Computed values

aqueous reaction of water with the SiGe model cluster Si(GeH3)(OH)2-GeH3 that breaks the Si–Ge bond, no explicit water beyond the model, etchant concentration 1 mol·L⁻¹, direct mechanism, no adduct formed by ωB97M-V/SMD//B3LYP-D4 (remark: this method missed its lab check; ωB97M-V's barriers for Ge and SiGe are far above those from measured etch rates) -> gas-phase electronic part of the Gibbs energy barrier at 25 °C 125.2 kJ/mol, continuum solvation part of the Gibbs energy barrier at 25 °C -34.1 kJ/mol, zero-point part of the Gibbs energy barrier at 25 °C 6.1 kJ/mol, thermal enthalpy part of the Gibbs energy barrier at 25 °C -3.0 kJ/mol, entropic (-TΔS) part of the Gibbs energy barrier at 25 °C 28.8 kJ/mol
reaction of SiH2(N(CH3)2)(OH) with H2O in the gas phase to give SiH(N(CH3)2)(OH)2 and H2 by PW6B95-D3(BJ)//ωB97X-D3(BJ) (remark: the same calculation in ωB97M-V missed its lab check on activation energies) -> activation enthalpy at 298 K (from separated reactants, singlet path) 112.9 kJ/mol